First-principles data

compound; space group; system; functional; remark; result
N2 Na3 O6 P1; Imm2, orthorhombic; -; r2SCAN meta-GGA; -; "lattice constant a 5.559 Å; lattice constant b 10.35 Å; lattice constant c 5.760 Å; density 2.244 g/cm³; mean distance to the nearest neighbour 1.605 Å; shortest distance between two atoms 1.267 Å"
As1 Ga1 In1 P1; R3m, rhombohedral; Pb_Ga center, 1 in 7; DFT (PBEsol); -; "lattice constant a 4.123 Å; lattice constant c 20.18 Å; mean distance from the doped site to its 4 nearest neighbours 2.749 Å; change in volume per atom 2.930 %"
Si2 Sn1(112̄0) slab; P3m1, trigonal; 6.2 Å film, hydrogen-capped; DFT (PBE); -; computed smallest direct gap 1.507 eV
C1 N4 Nb5; I4/m, tetragonal; -; DFT (PBEsol); -; volume 11 Å³/atom
TaRuN; P4/nmm; C substituting for N, 1 in 8; DFT (PBE); -; density of states within about 0.4 eV of the Fermi level 0.649 states/eV per atom
Bi1 K1 Na1 Nb1 O6; F4̄3m, cubic; -; revTPSS; doubtful; hole mass (harmonic mean over directions) 1.491 m_e
Ge1 Mg1 O2; Pnma, orthorhombic; -; PBE0@PBE; -; computed smallest direct gap 2.590 eV
wurtzite boron phosphide(112̄0) slab; P6₃mc, hexagonal; 4.8 Å film; DFT (PBE); -; electron affinity 5.5 eV
rutile vanadium dioxide; P4₂/mnm, tetragonal; -; DFT-LDA; -; "density of states within about 0.4 eV of the Fermi level 0.567 states/eV per atom; spin polarisation near the Fermi level 74.69 %; largest spin moment on one atom 1.129 μB"
Li2VAlO4; Pmmn; (100) surface, 10.1 Å film; HSE06+D3(BJ); -; electron affinity 1.4 eV
hR3-calcium disilicide(112̄0) slab; -; 7.6 Å film; SevenNet-0 (machine-learned potential); -; surface energy 0.8 J/m2
C1 Ge3 Si4; P4̄3m, cubic; N_Ge center, 1 in 12; DFT (PBEsol); -; "lattice constant a 5.166 Å; mean distance from the doped site to its 4 nearest neighbours 1.972 Å; change in volume per atom -4.694 %"
S1 Se1 W1; R3m, rhombohedral; two-dimensional (2D) nanosheet, 3 layers; r2SCAN meta-GGA; -; hole mass (harmonic mean over directions) 1.044 m_e
Ba2 Cs1 I6 Rb1; Pmn2₁, orthorhombic; -; DFT (PBEsol); -; "hole mass (harmonic mean over directions) 0.977 m_e; energy of mixing from CsBaI3 and RbBaI3 in the Pnma structure 0.457 meV/atom"
Au1 Mg1; -; (110)-oriented slab, about 9 Å thick, with Cd for the outermost Mg; DFT (PBEsol); -; work function 4.5 eV
Al4C3; C2/m; Zn substituting for Al (site 1 of 2), under +1.2% of biaxial strain in the (11-20) plane, 1 in 16; DFT (PBE); -; substitution energy 2.6 eV